First-principles data

crystal  system  method  remark  result
bare Cu(111)  ordered monolayer of the phosphonic acid C6H7O3P (R-PO(OH)2 → RPO3* + H2, R = phenyl), 5.21 molecules per nm², 2 per cell  r2SCAN+rVV10 on rev-vdW-DF2 geometries  this kind of calculation missed its lab check; such changes were mostly too negative; includes a rearrangement of the surface; without spin, though the layer may be magnetic  work function shift relative to the uncoated surface -0.90 eV
bare (0001) surface of α-Al$_2$O$_3$  ordered monolayer of the amine C6H7N (R-NH2 → RNH2*, R = phenyl), grafting density 5.11 molecules/nm², 2 per simulation cell  optB88-vdW on rev-vdW-DF2 geometries  this kind of calculation missed its lab check; such changes were mostly too negative  coating-induced work function change Δφ from the vacuum level shift under flat-band conditions -3.21 eV